{"formula": "TiZr2Zn3", "sg": "P4/mmm", "xc": "PET-OMat-S (machine-learned potential)", "shear modulus (Hill average) [GPa]": 42.90, "Young's modulus (Hill average) [GPa]": 113.4, "elastic constant C11 [GPa]": 130.3, "elastic constant C12 [GPa]": 94.65, "elastic constant C13 [GPa]": 93.23, "elastic constant C33 [GPa]": 134.1}
{"formula": "TaRhCo", "sg": "No. 194", "xc": "LDA", "density of states within about 0.2 eV of the Fermi level [states/eV per atom]": 0.932}
{"formula": "ScAuTe2", "sg": "No. 166", "xc": "evGW@r²SCAN", "calculated band gap [eV]": 1.74}
{"formula": "PbWF6", "sg": "No. 148", "xc": "SevenNet-0 (machine-learned potential)", "bulk modulus [GPa]": 10}
{"formula": "MoAu4", "sg": "No. 166", "xc": "BEEF-vdW", "density of states within about 0.2 eV of the Fermi level [states/eV per atom]": 0.610}
{"formula": "Cs2RbTlCl4", "sg": "No. 139", "case": "uniaxially strained by +1% along [001]", "xc": "PBEsol+D3(BJ)", "remark": "without LO-TO splitting", "highest zone-center phonon frequency [cm⁻¹]": 151}
{"formula": "chalcopyrite MgSiAs2", "sg": "I-42d", "case": "-1% biaxial strain in the (110) plane", "xc": "LDA", "energy relative to the unstrained cell [meV/atom]": 1.476, "mean in-plane stress, positive in tension [GPa]": -0.985}
{"formula": "Mg4IrCu3", "sg": "No. 123", "xc": "HSE06", "density of states within about 0.2 eV of the Fermi level [states/eV per atom]": 0.320}
{"formula": "Sc2IrPd", "sg": "No. 65", "xc": "r2SCAN", "volume [Å³ per atom]": 17.2}
{"formula": "AgSnBi", "sg": "No. 216", "xc": "r2SCAN", "density of states within about 0.2 eV of the Fermi level [states/eV per atom]": 0.323, "mean Fermi velocity [10⁵ m/s]": 5.955}
{"formula": "B3N2P", "sg": "No. 119", "case": "uniaxially strained by +1.5% along [100]", "xc": "GFN1-xTB (tight binding)", "remark": "without LO-TO splitting", "highest zone-center phonon frequency [cm⁻¹]": 980}
{"formula": "Y2NiCu", "sg": "No. 38", "case": "at the lattice parameters of La2NiCu", "xc": "r2SCAN", "electron-phonon coupling constant λ": 0.407, "electrons' mean free path at 300 K [nm]": 4.523}